{"formula": "amorphous mixed oxide of indium, gallium and zinc in the atomic proportions 1:2:1", "case": "O atom (of a hydroxyl; neighbours Zn at 2.03 Å (which has 4 O), In at 2.14 Å (6 O), In at 2.44 Å (6 O); H at 0.973 Å; 0.97 Å from the defect) at interstitial H (charge +1; as a hydroxyl; nearest metals Zn at 2.4 Å, In at 2.6 Å, In at 2.6 Å, Ga at 2.9 Å and Ga at 3.0 Å)", "xc": "r2SCAN meta-GGA", "remark": "such values missed their lab check; a learned potential made the glass", "quadrupole coupling C_Q of ¹⁷O [MHz]": -6.16, "field-gradient asymmetry η": 0.76}
{"formula": "electron-impact cracking of C2H5 gas to C2H4⁺ + H + 2e⁻", "case": "parent molecule: ethyl radical", "xc": "PBE0-D3(BJ)//ωB97X-D3(BJ)", "remark": "not checked against measurements", "thermochemical threshold energy at 0 K [eV]": 11.87}
{"formula": "beta-Si3N4", "sg": "P63/m", "case": "vacancy of N next to a vacancy of Si, charge 0, spin 1/2, on the N site with 3 Si at a mean 1.73 Å, about Cs symmetry, nucleus: N with 2 Si at 1.71 Å, with the most spin", "xc": "DD-PBE0 on HSE06 geometries", "isotropic ¹⁴N hyperfine coupling a [MHz]": 39.0, "axial ¹⁴N hyperfine coupling b (A∥ = a + 2b) [MHz]": 36.0, "quadrupole coupling eQVzz/h of ¹⁴N [MHz]": 4.44, "net spin on the atom (in its Voronoi cell) [electrons]": 0.761}
{"formula": "amorphous mixed oxide of indium, gallium and zinc in the atomic proportions 3:1:2", "case": "In atom (neighbours O at 2.18, 2.18, 2.23, 2.25, 2.25 and 2.32 Å; nearest metal Ga at 3.05 Å; 2.59 Å from the defect) at interstitial H (charge +1; as a hydroxyl; nearest metals In at 2.6 Å, In at 2.6 Å, In at 2.7 Å, In at 3.1 Å and In at 3.3 Å)", "xc": "r2SCAN meta-GGA", "remark": "such values missed their lab check, which had only other elements; a learned potential made the glass", "quadrupole coupling C_Q of ¹¹⁵In [MHz]": 120, "field-gradient asymmetry η": 0.62}